Computed values

Q: What does r²SCAN give for Sr3SbBO3 (P63/mmc)?
A: The m*_e along the lightest axis is 0.69 m0, the m*_e along the heaviest axis is 1.75 m0, the electron effective mass for density of states calculations is 1.95 m0, the interband spacing to the next-higher band at the electron band edge is 0.22 eV, the closest approach in energy of the next band to the lowest conduction band in the vicinity of the CBM is 0.03 eV and the absolute CBM offset between spin channels is 0.00 eV.

Q: What does r²SCAN give for NaGe₂N₃ (Cmc2₁)?
A: The m*_e along the lightest axis is 0.26 m0, the m*_e along the heaviest axis is 0.31 m0, the electron effective mass for density of states calculations is 0.28 m0, the interband spacing to the next-higher band at the electron band edge is 1.98 eV, the closest approach in energy of the next band to the lowest conduction band in the vicinity of the CBM is 1.82 eV and the lowest hole effective mass in any crystal direction is 1.69 m0.